Calculations on a Ga atom (bonded to 4 O; 3.50 Å from the defect) at an O vacancy holding two H (charge +2; as one H on metal and a hydroxyl; the missing O was bonded to 2 In and 2 Ga; nearest metals Ga at 1.9 Å, In at 2.2 Å, In at 2.3 Å, Ga at 3.3 Å and Ga at 3.5 Å) in amorphous indium-gallium oxide (2:1 In:Ga) with HSE06 on r2SCAN geometries (remark: such values missed their lab check; a learned potential made the glass) yield a quadrupole coupling C_Q of ⁷¹Ga of -13.7 MHz.